Computed values

Formula & Space group & System & Method & Remark & Result \\
\hline
In2GaSb3 & I-4m2 & - & GGA-PBE & - & average volume per atom 34.3 Å^3/atom \\
trigonal Ag1 Co1 Cu1 & P3m1 & -4.5% biaxial strain in the (0001) plane & MACE-MPA-0 (machine-learned potential) & - & strain energy 62.40 meV/atom; average in-plane stress (tensile positive) -18.10 GPa \\
Se1 Te1 W1 & - & sheet, +1% biaxial strain in its plane & DFT-LDA & - & strain energy 2.127 meV/atom; mean in-plane stress (σ_xx + σ_yy)/2 (negative in compression) 1.288 N/m \\
monoclinic ordered Ga0.75Al0.25P & Cm & - & PET-OMAD-S (machine-learned potential) & - & average volume per atom 20.2 Å^3/atom \\
tetragonal Al3 As2 P1 & I-4m2 & - & MACE-MPA-0 (machine-learned potential) & - & second-order elastic constant C44 51.93 GPa; Hill-averaged Poisson ratio 0.312; H_V (empirical estimate) 5.706 GPa; v_L (polycrystal) 6.544 km/s; transverse sound velocity v_t of the polycrystalline aggregate 3.421 km/s; Debye temperature Θ_D from the average sound velocity 404.0 K \\
Al3B5As8 & Cm & - & r²SCAN & - & average volume per atom 17.4 Å^3/atom \\
trigonal N3 Nb2 Si1 & P-3m1 & -3.6% biaxial strain in the (0001) plane, other dimensions held & LAK & - & computed energy band gap 0.00 eV \\
CsRbLiInCl6 & F-43m & - & PET-MAD-S 1.6 (machine-learned potential) & - & lowest optical phonon frequency at Γ (imaginary shown as negative) 28.86 cm⁻¹ \\
Te2 W1 & - & sheet & GGA-PBE & - & valence band maximum below the vacuum level 4.70 eV \\
CuZn7O8 & Amm2 & - & MACE-MPA-0 (machine-learned potential) & - & lowest optical phonon frequency at Γ (imaginary shown as negative) 69.98 cm⁻¹ \\
BaPbZr2O6 & Pmm2 & -3.6% uniaxial strain along [100] & GGA-PBE & doubtful & effective mass of electrons 0.73 m₀ \\
trigonal Mo4 N6 W1 Zr1 & P3m1 & -1.5% uniaxial strain along [1-100] & GGA-PBEsol & - & average volume per atom 10.1 Å^3/atom \\
orthorhombic B4 Ru1 & Pnnm & -2.4% uniaxial strain along [100] & GGA-PBE & - & unit-cell parameter a 4.643 Å; lattice parameter b 5.557 Å; c 3.170 Å; mass per unit volume 5.860 g/cm^3; ⟨d_NN⟩ 1.798 Å; min. B–1NN distance 1.722 Å \\
Mg1 P2 S6 Zr1 & - & sheet & HSEsol & - & computed energy band gap 0.00 eV \\
hexagonal Mo3 Re1 S8 & P-6m2 & - & GFN1-xTB (tight binding) & doubtful: it relaxed to a cell whose proportions differ from the given one's by over 8% & average volume per atom 17.8 Å^3/atom \\
tetragonal O6 Pb2 Sn1 Ti1 & P4mm & - & GGA-PBEsol & - & orientationally averaged effective hole mass (harmonic average) 0.591 m₀; ΔE relative to P4/mmm -31.59 meV/atom \\